Simulation summary

We ran DFT (PBEsol) on the (11-20) surface of TaNbN2 (P-6m2) (4.4 Å film) (remark: doubtful: it includes the strain energy of another functional's geometry) and found that its surface energy is 3.49 J/m^2.
We ran DFT-LDA on ordered MnSi₀.₅Ge₀.₅(100) surface (P2₁) (13.8 Å film) (remark: doubtful: it includes the strain energy of another functional's geometry) and found that its surface energy is 2.18 J/m^2.
When the (110) surface of Na2SeO (P4/mmm) (8.2 Å film) is calculated with MACE-MPA-0 (machine-learned potential), the surface energy is 0.34 J/m^2.
We ran DFT (PBEsol) on the (100) surface of TiSnO4 (Pmn21) (7.7 Å film) and found that its surface energy is 1.79 J/m^2.